DFT results

| Formula | System | Theory | Remark | Result |
|---|---|---|---|---|
| amorphous InGaZnO4 | O atom (bonded to 2 In and 1 Ga; 2.86 Å from the defect) at an O vacancy (charge 0; the missing O was bonded to 2 Ga and 1 Zn; nearest metals Ga at 1.1 Å, Zn at 2.1 Å, Ga at 2.8 Å, Ga at 3.0 Å and Ga at 3.2 Å) | r2SCAN meta-GGA | such values missed their lab check; a learned potential made the glass | electric quadrupole coupling constant C_Q of the O-17 nucleus 5.25 MHz; electric field gradient asymmetry parameter 0.40 |
| In-Ga-Zn oxide (amorphous, 1:1:2 metal atomic ratio) | O atom (bonded to 2 In and 2 Zn; to 2 In and 1 Zn without the defect; 3.01 Å from the defect) at interstitial H (charge -1; as a hydroxyl; nearest metals Ga at 2.5 Å, In at 2.7 Å, Ga at 2.8 Å, In at 3.0 Å and Zn at 3.1 Å) | r2SCAN meta-GGA | such values missed their lab check; a learned potential made the glass; the structure isn't a minimum in HSE06; metals trap two of the electrons, and in HSE06 such forms are almost never as stable as charge +1; includes a lasting rearrangement of the glass | electric quadrupole coupling constant C_Q of the O-17 nucleus 2.52 MHz; electric field gradient asymmetry parameter 0.61 |
| amorphous Ga-Zn oxide (Ga:Zn = 2:1) | O atom (bonded to 2 Ga and 1 Zn; to 2 Ga and 2 Zn without the defect; 2.49 Å from the defect) at interstitial H (charge +1; as a hydroxyl; nearest metals Zn at 2.2 Å, Zn at 2.4 Å, Zn at 2.5 Å, Ga at 2.7 Å and Zn at 2.9 Å) | r2SCAN meta-GGA | such values missed their lab check; a learned potential made the glass | electric quadrupole coupling constant C_Q of the O-17 nucleus -3.89 MHz; electric field gradient asymmetry parameter 0.86 |
| In-Ga-Zn oxide (amorphous, 1:2:1 metal atomic ratio) | O atom (bonded to 2 In and 2 Zn; 3.96 Å from the defect) at an O vacancy (charge 0; the missing O was bonded to 1 In, 2 Ga and 1 Zn; nearest metals Ga at 1.6 Å, In at 1.7 Å, Ga at 2.5 Å, Zn at 2.6 Å and In at 3.8 Å) | HSE06 on r2SCAN geometries | such values missed their lab check; a learned potential made the glass | electric quadrupole coupling constant C_Q of the O-17 nucleus -2.25 MHz |